Bi2SSeTe (P2/m, no. 10); DFT-LDA (remark: doubtful: it includes the strain energy of another functional's geometry); energy difference ΔE with respect to the R3m arrangement having 100% dissimilar-atom pairs: 2.561 meV per atom